crystal  symmetry  theory  result
Sr2PtO4  Pbam  DFT (r2SCAN)  ΔH_f -2.1 eV/atom
Ag₂BrCl₂Cu  Cmc2₁, no. 36  r²SCAN+rVV10  m*_h,∥c 2.2 mₑ; hole effective mass along the a axis 2.7 mₑ; b-axis hole effective mass 7.7 mₑ